{"formula": "BaMg5As4", "sg": "P-3m1", "xc": "r²SCAN+rVV10", "density [g/cm³]": 3.90, "energy above competing phases [meV/atom]": 20, "cohesive energy [eV/atom]": 3.30}
{"formula": "CsCd2Cl5", "sg": "P21/m, #11", "case": "without spin polarization", "xc": "r²SCAN+rVV10", "density [g/cm³]": 3.96, "cohesive energy [eV/atom]": 2.87}